DFT results

Ta2NbPC2 in Pm by LAK => computed VBM–CBM gap 0.00 eV
ScHO2 in Cmc2_1, two-dimensional crystal, 1-layer by GLLB-SC => m_e* 1.57 m_0
InScAlN3 in Cm by GGA-PBEsol => m_e* 0.23 m_0
Mg2SnSiN4 in C2, Bi_Sn defect, substituted fraction x = 1/4 by PBEsol+D3(BJ) (remark: doubtful: it includes the strain energy of another functional's geometry) => energy of substitution 2.83 eV
TiAl2 in I4_1/amd, (001) surface plane, 12.2 Å thin film by r²SCAN+rVV10 => WF 4.40 eV
FeSb2 in Pnnm, (001) surface, 6.2 Å film by MACE-MPA-0 (machine-learned potential) => E_surf 0.94 J/m²
TaW6 in Fmmm by SevenNet-0 (machine-learned potential) => G_VRH 31.98 GPa, modulus of elasticity (Hill average) 92.34 GPa, polycrystalline Poisson's ratio ν (Hill average) 0.444, polycrystalline longitudinal sound velocity 4.136 km s⁻¹, transverse wave speed c_T in a polycrystalline solid 1.316 km s⁻¹, elastic-constant Debye temperature T_D 175.2 K
rutile SnO2 in P4_2/mnm, (100) surface plane, 4.8 Å thin film by GGA-PBE => E_surf 1.07 J/m²
B2 TiRu, v_Ru (q = 0) defect, 32-atom supercell by GGA-PBEsol => average DOS within approximately ±0.4 eV of the Fermi level 0.386 states/eV per atom
KNaI2 in R-3m, Te_I defect, substituted fraction x = 1/14 by PET-OMat-S (machine-learned potential) => energy of substitution 2.18 eV
InGaAl2N4 in Cm, (010) surface plane, 6.5 Å thin film by PET-MAD-S 1.6+D3(BJ) (machine-learned potential) => E_surf 2.12 J/m²
2H-WTe2, two-dimensional crystal, 1-layer by LDA => m_e* 0.30 m_0
SnGeSb4Te8 in C2/m, sheet, 1 layer by HSEsol => ionization energy 5.05 eV
Ag2O, (111) slab, thickness ~11 Å, S replacing the outermost O atoms by GGA-PBEsol => ⟨d_NN⟩ 2.082 Å, z_max − z_min of the atomic positions 10.72 Å, d_NN between a substituted site and the rest of the film 2.298 Å
Cd2SnGeO6 in R3 by GGA-PBEsol (remark: doubtful) => ε_∞ (isotropic average) 5.280, directionally averaged long-wavelength refractive index 2.298
NiCuSb2 in P-3m1, (10-10) surface plane, 7.0 Å thin film by AM05 => WF 4.53 eV
Ti3Ag in Pm-3m by r²SCAN => formation energy from the elements 0.12 eV per atom
HgZnSe2 in P3m1, (11-20) surface plane, 4.1 Å thin film by GGA-PBE => computed direct band gap 2.188 eV
VO2, (100) slab, thickness t ≈ 9 Å by optB86b-vdW => net magnetization 0.33 Bohr magnetons per atom
Mg3NH3 in Pm-3m, Cu substituting for Mg, 1 in 12 by GGA-PBE (remark: doubtful: it includes the strain energy of another functional's geometry) => energy of substitution 2.70 eV
Hf2V2GeSi in P4mm by revPBE => average DOS within approximately ±0.4 eV of the Fermi level 0.483 states/eV per atom
w-BN in P6_3mc, (11-20) surface plane, 12.8 Å thin film by GGA-PBEsol => CBM depth below vacuum 2.80 eV; vs experiment: BN (cubic, F-43m): electron affinity = -0.3 eV
BaPtSb in P-6m2, Sb_i (q = 0) defect, 24-atom supercell by optB88-vdW => average DOS within approximately ±0.4 eV of the Fermi level 0.420 states/eV per atom
HfTa3Se7O in Pmm2 by GGA-PBEsol => average DOS within approximately ±0.4 eV of the Fermi level 0.430 states/eV per atom
GaBNP in R3m, (11-20) surface plane, 9.6 Å thin film by HSE06@PBE => computed direct band gap 1.775 eV
LaYH2O4 in Pm, H_i (q = 0) defect, 32-atom supercell by HSE06@PBE => computed widest gap in the density of states around E_F 3.023 eV, computed E_gap (HOMO-LUMO) 2.415 eV, net spin magnetisation per cell 1 Bohr magnetons, maximum atom-resolved spin moment 0.181 Bohr magnetons
Ge2ScSbTe5 in Cm, (010) surface plane, 8.9 Å thin film by GGA-PBEsol => ionization energy 4.67 eV
zinc-blende CdS, (110) surface plane, 14.6 Å thin film by PBE0@PBE => ionization energy 7.02 eV; vs experiment: CdS (phase not stated): ionisation energy = 6.7 eV (single crystal, (110) face, 1x1 surface)
W3MoO12 in P4, Nb substituting for W (site 3 of 3), 1 in 6 by GGA-PBE => computed widest gap in the density of states around E_F 0.251 eV, computed E_gap (HOMO-LUMO) 0.000 eV
TiSnS3Se in P3m1, S_Sn (q = 0) defect, 24-atom supercell by PBE+D3(BJ) => mean outward displacement of first-shell atoms from the defect site -0.090 Å, largest displacement magnitude among host-lattice atoms 0.111 Å
TaWS4 in P-6m2, neutral W vacancy, 24-atom cell, from the pure elements by LDA (remark: doubtful: it includes the strain energy of another functional's geometry) => formation enthalpy 6.41 eV
Zn4S3Se in P3m1 by LDA => lattice constant a 3.786 Å, unit cell dimension c 12.42 Å